Formula, Space group, System, Theory, Remark, V/N [A^3/atom]
FeMn, #65, -1.2% (010) biaxial strain, PBEsol, doubtful, 10.3